Simulation summary

| formula | space group | functional | density of states N(E) averaged over approximately EF ± 0.4 eV [states/eV per atom] |
|---|---|---|---|
| Ba3TaSn2O9 | P4/mmm | mBEEF | 0.106 |